DFT results

[HISS] Pb6CdSnS8 (P2/m): theoretical largest energy gap near the Fermi level = 0.655 eV, theoretical highest occupied to lowest unoccupied eigenvalue gap = 0.655 eV
[HISS] triclinic Ga₂Al₃N₂P₃ (#1), neutral gallium vacancy defect (VGa) (next to 3 N and 1 P), simulation box of 30 atoms (remark: doubtful: the moment doesn't fit the electron count, so bands are partly filled on this k-mesh): theoretical largest energy gap near the Fermi level = 1.136 eV, theoretical highest occupied to lowest unoccupied eigenvalue gap = 0.000 eV, total magnetic moment per cell = 2 μB, maximum atom-resolved spin moment = 0.475 μB
[HSE06] monoclinic ZrVSi₂O₇ (#5), neutral interstitial copper (Cuᵢ), simulation box of 33 atoms: theoretical largest energy gap near the Fermi level = 1.500 eV, theoretical highest occupied to lowest unoccupied eigenvalue gap = 1.002 eV, total magnetic moment per cell = 8 μB, maximum atom-resolved spin moment = 2.632 μB
[DD-RSH-CAM] Mg6MnO8 (Fm-3m), neutral O vacancy (5-fold site), 30-atom cell: theoretical largest energy gap near the Fermi level = 2.398 eV, theoretical highest occupied to lowest unoccupied eigenvalue gap = 2.398 eV, total magnetic moment per cell = 6 μB, maximum atom-resolved spin moment = 3.482 μB
[HSE06] In6GaAlN8 (Pm), neutral N vacancy (site 1 of 8), 32-atom cell: theoretical largest energy gap near the Fermi level = 1.567 eV, theoretical highest occupied to lowest unoccupied eigenvalue gap = 0.000 eV
[PBEsol] InCl₃, atomically thin sheet: theoretical largest energy gap near the Fermi level = 3.981 eV, theoretical highest occupied to lowest unoccupied eigenvalue gap = 3.981 eV
[r2SCAN] beta-CaB₄O₇, antimony substituting for calcium (SbCa), substituted fraction x = 1/4: theoretical largest energy gap near the Fermi level = 3.409 eV, theoretical highest occupied to lowest unoccupied eigenvalue gap = 0.815 eV
[DD-r2SCANH] monoclinic Ca₄O₃F₂ (#12): theoretical largest energy gap near the Fermi level = 7.522 eV, theoretical highest occupied to lowest unoccupied eigenvalue gap = 7.522 eV
[HSE06] Rb3LaCl6 (R-3): theoretical largest energy gap near the Fermi level = 6.489 eV, theoretical highest occupied to lowest unoccupied eigenvalue gap = 6.489 eV
[LDA] Na2AgCl3 (I4/mmm): theoretical largest energy gap near the Fermi level = 1.829 eV, theoretical highest occupied to lowest unoccupied eigenvalue gap = 1.829 eV
[r2SCAN] wolframite InTaO4 (P2/c), Ir substituting for Ta, 1 in 4: theoretical largest energy gap near the Fermi level = 1.732 eV, theoretical highest occupied to lowest unoccupied eigenvalue gap = 0.237 eV
[HSE06] hexagonal FrCoF₃ (#194), iron substituting for cobalt (FeCo), substituted fraction x = 1/6 (remark: doubtful): theoretical largest energy gap near the Fermi level = 2.206 eV
[HSEsol] wurtzite-stannite Cu₂HgSiSe₄: theoretical largest energy gap near the Fermi level = 1.103 eV, theoretical highest occupied to lowest unoccupied eigenvalue gap = 1.103 eV
[HSE06] Hf₄ZrS₈Te₂, atomically thin sheet: theoretical largest energy gap near the Fermi level = 0.687 eV, theoretical highest occupied to lowest unoccupied eigenvalue gap = 0.687 eV
[HSE06] tetragonal MgPb₂S₂Se (#139): theoretical largest energy gap near the Fermi level = 1.594 eV, theoretical highest occupied to lowest unoccupied eigenvalue gap = 1.594 eV
[PBEsol] tetragonal Ti₂Pd₂AlSb (#122), gold substituting for palladium (AuPd), substituted fraction x = 1/8: theoretical largest energy gap near the Fermi level = 0.597 eV, theoretical highest occupied to lowest unoccupied eigenvalue gap = 0.000 eV